Calculated properties

compound, case, method, SH height at 13.09 fs relative to its initial position [Å], SH height at 26.08 fs relative to its initial position [Å], SH height at 45.88 fs relative to its initial position [Å], SH height at 70.08 fs relative to its initial position [Å], SH height at 103.08 fs relative to its initial position [Å]
"Ge(100)-(2×1), with one SH and one H on each dimer, and every SH on the same side of the row", "recoil ejection of SH from the surface, kick along the outward normal to the group SH as a whole, which has 1 S-Ge bond to the surface and whose S lies 0.23 Å below the highest atom, 1.28 nm² cell at 0 K, one trajectory after a recoil of 3.325 eV", r²SCAN molecular dynamics, 0.550, 1.01, 1.54, 2.03, 2.52